formula, symmetry, case, functional, remark, result
NaTaSe2, P-6m2, -, r²SCAN, -, cell volume per atom 20.3 Å³/atom
MgPt2Ga, P4/mmm, -, MS2, doubtful, mean Fermi velocity ⟨v_F⟩ 10.37 10⁵ m/s
Ta2NbGe6, C222, -, GGA-PBEsol, without LO-TO splitting, highest optical phonon frequency at Γ 265 1/cm
rock-salt tin selenide, -, "+2.4% strain along [110], no Poisson relaxation", DFT-LDA, doubtful; without LO-TO splitting, highest optical phonon frequency at Γ 35 1/cm
NbW3MoC5, P3m1, -, PET-OMat-S (machine-learned potential), -, cell volume per atom 10.8 Å³/atom
BaMgTe2, Cmcm, -, r²SCAN, -, cell volume per atom 37.0 Å³/atom
CsNaOsO4, I-4, -, HISS+SOC, -, elastic modulus C33 24.16 GPa; elastic modulus C44 3.84 GPa; isotropic Poisson ratio (VRH) 0.335; longitudinal wave velocity of the polycrystalline aggregate 2.415 km/s; transverse acoustic velocity v_T in polycrystalline form 1.203 km/s; θ_D from elastic constants 140.1 K
Sr2Pt2GaGe, P4mm, -, GGA-PBEsol, -, density 8.371 g/cm^3; ⟨d_NN⟩ 2.767 Å; unit-cell parameter a 4.436 Å; unit cell dimension c 7.135 Å; average of the 4 shortest interatomic distances from the Pt site 2.566 Å
L12 TiCo3, Pm-3m, "(110) biaxial strain, ε = +1.2%", WC, -, density of states within about 0.2 eV of the Fermi energy 1.194 states/eV per atom; mean Fermi velocity ⟨v_F⟩ 2.330 10⁵ m/s; DOS spin polarization near E_F -67.26 %; highest spin magnetic moment among all atomic sites 1.099 Bohr magnetons
NiFeS2, P-4m2, -, rVV10, -, density of states within about 0.4 eV of the Fermi energy 0.752 states/eV per atom; isotropic shear modulus μ (Hill approximation) 23.11 GPa; Hill Young's modulus E_H 58.09 GPa; largest normal-mode wavenumber at the simulation cell's Brillouin-zone center 337.8 1/cm; highest spin magnetic moment among all atomic sites 2.027 Bohr magnetons; isotropic Poisson ratio (VRH) 0.257
SrZnNBr, R-3m, -, GGA-PBEsol, -, compression modulus 69 GPa
Ti3TaIr2, Cmmm, -, GGA-PBEsol, -, calculated energy gap 0.00 eV